Calculated properties

When a (0 1 0)-oriented surface of MgNiSi (Pnma) (4.0-Å-thick slab) is calculated with HSE12s, the mean density of states in a window of roughly ±0.2 eV centred on E$_{F}$ is 0.413 states/eV per atom.
When inverse Heusler Fe2CoSi (F-43m) is calculated with PBEsol+DMFT, the max. long-lived d moment (PM state) is 2.408 μ_B and the max. d-shell μ$_{inst}$ is 2.653 μ_B.
When a (1 1 0)-oriented surface of CeIn$_{4}$Pd (Cmcm) (4.4-Å-thick slab) is calculated with PBEsol, the work function φ is 3.84 eV.
When a neutral oxygen interstitial defect (O$_\text{i}$) in Sb$_{5}$Sc$_{6}$Se (C2/m) (36-atom host supercell) is calculated with MS0, the mean density of states in a window of roughly ±0.4 eV centred on E$_{F}$ is 0.197 states/eV per atom.
We ran r2SCAN on Co$_{4}$CuGa$_{5}$ (P4/mmm) and found that its mean atomic volume is 11.9 Å³/atom.
When a (0 1 0)-oriented surface of BeTe$_{2}$Zn (Pna2$_{1}$) (16.5-Å-thick slab) is calculated with HSE12 (remark: doubtful: it includes the strain energy of another functional's geometry), the E$_{surf}$ is 0.31 J m⁻².
We ran r2SCAN+D3(BJ) on P substituting for Sb in Al4As3Sb (Amm2) (1 in 4) (remark: doubtful: it includes the strain energy of another functional's geometry) and found that its energy of substitution is -1.14 eV.
When Au$_{3}$Cu$_{2}$In (Cmmm) is calculated with PBEsol, the mean density of states in a window of roughly ±0.4 eV centred on E$_{F}$ is 0.293 states/eV per atom.
When a (100) thin film of Sc$_{2}$Te (thickness ≈ 8 Å) is calculated with vdW-DF3-opt1, the mean density of states in a window of roughly ±0.2 eV centred on E$_{F}$ is 1.351 states/eV per atom.
When a (11-20)-oriented surface of AsAuC$_{2}$Ti$_{4}$ (P-6m2) (6.2-Å-thick slab) is calculated with r2SCAN, the work function φ is 3.81 eV.
When η-N$_{2}$Ti$_{3}$ (R-3m) is calculated with rMS-RPBEl (remark: doubtful: it includes the strain energy of another functional's geometry), the formation energy is -1.40 eV per atom.
We ran HSE06 on Al$_{3}$W (I4/mmm) and found that its mean density of states in a window of roughly ±0.4 eV centred on E$_{F}$ is 0.530 states/eV per atom.
We ran vdW-DF3-opt2 on F$_{8}$Zn$_{2}$Zr (C2/m) and found that its calculated E$_{g}$ is 4.68 eV.
When an indium atom occupying an iridium lattice site (In$_\text{Ir}$) in IrNi$_{7}$ (Fm-3m) (substituted fraction x = 1/4) is calculated with rev-vdW-DF2, the mean density of states in a window of roughly ±0.4 eV centred on E$_{F}$ is 1.518 states/eV per atom, the spin polarization near the Fermi level is -45.18 % and the max. atomic spin moment m$_{s}$ is 0.790 μ_B.
When a ruthenium atom occupying an iron lattice site (Ru$_\text{Fe}$) in FePt$_{2}$Ti (P4/mmm) (substituted fraction x = 1/8) is calculated with PBEsol, the energy of substitution is 0.07 eV.
We ran LDA on a (11-20)-oriented surface of MgS$_{3}$Te$_{2}$Zn$_{4}$ (R3m) (8.0-Å-thick slab) and found that its conduction band minimum below the vacuum level is 3.67 eV.
We ran HSE06 on the (11-20) surface of FrLuS2 (P63/mmc) (7.9 Å film) and found that its ionization potential (IP) is 4.60 eV.
When a tantalum atom occupying a lead lattice site (Ta$_\text{Pb}$) in rocksalt lead monoselenide (substituted fraction x = 1/16) is calculated with MS-PBEl (remark: doubtful: it includes the strain energy of another functional's geometry), the energy of substitution is 2.65 eV.
We ran r2SCAN on a phosphorus atom occupying an arsenic lattice site (P$_\text{As}$) (site 2 of 2) in As$_{2}$SeSiY$_{4}$ (I-4m2) (substituted fraction x = 1/8) and found that its energy of substitution is -0.10 eV.
When Cd$_{2}$HgSe$_{5}$Zn$_{2}$ (R3m) is calculated with Stillinger-Weber (force field), the mean atomic volume is 25.6 Å³/atom.
We ran PBEsol on a palladium atom occupying a copper lattice site (Pd$_\text{Cu}$) in Cu$_{4}$Nb$_{5}$Si$_{4}$ (I4/m) (substituted fraction x = 1/12) and found that its mean density of states in a window of roughly ±0.4 eV centred on E$_{F}$ is 0.362 states/eV per atom.
When Al$_{8}$CoIr$_{2}$NiRh$_{2}$ (Imm2) is calculated with MACE-MPA-0 (machine-learned potential), the formation energy is -0.79 eV per atom.
When a (1 0 0)-oriented surface of CoMoNi$_{2}$ (I4/mmm) (7.0-Å-thick slab) is calculated with PBEsol, the mean density of states in a window of roughly ±0.2 eV centred on E$_{F}$ is 1.245 states/eV per atom.
When the neutral germanium vacancy (V$_\text{Ge}$) in CuGeMn$_{2}$ (P4/mmm) (32-atom host supercell) is calculated with PBEsol (remark: doubtful), the cell spin magnetic moment is 42.12 μ_B.